Within transition-state theory on rev-vdW-DF2//r2SCAN+rVV10 (no better than guessing on published processes), the initial uptake of tricarbonyl(trimethylenemethane)ruthenium after the inhibitor hexafluoroacetylacetone (enol) (100 Pa; a full layer wherever it stays) on bare TiN(100) versus amorphous SiO2 with 4.1 OH per nm² (precursor at 10 Pa) (remark: this method missed its lab check on sticking probabilities; first steps on ideal surfaces, not a film's selectivity; one patch of a glass that a learned potential made; the limits are for a further step that takes 1 s or no time; the reference surface relaxed to a lower form; the slab has a lower form; this approach missed its lab check on selectivity; uptake on TiN(100) may be too low) is found to have a lower bound on log₁₀(r_TiN(100)/r_SiO2) at 250 °C of -34.8, a lower bound on log₁₀(r_TiN(100)/r_SiO2) at 350 °C of -29.3, an upper estimate of the log10 relative uptake rate, TiN (100) versus SiO2, at 250 °C of -32.5 and an upper estimate of the log10 relative uptake rate, TiN (100) versus SiO2, at 350 °C of -25.3.
Interstitial C next to interstitial H in 4H-SiC (P63mc) (4H polytype, charge 0, Cs symmetry, local vibrational mode: the 7th highest of 7, in a phonon gap) was studied in r2SCAN meta-GGA, where its fractional contribution of the defect's carbon atom to the kinetic energy of the mode equals 0.32, its greater of the fractional contributions to the mode kinetic energy from the 2 Si neighbours 1.81 Å away from the C of the defect equals 0.11, its kinetic energy fraction of the mode localized on the smaller contributor of the 2 Si neighbors at 1.81 Å from the defect C equals 0.11, its fraction of the mode's kinetic energy on one C atom 1.40 Å from the defect C atom equals 0.10, its squared amplitude of the normalized mass-weighted eigenvector on a nearby Si atom (larger value of 2 such atoms) equals 0.10 and its modal KE fraction (nearby Si, lower value of 2) equals 0.03.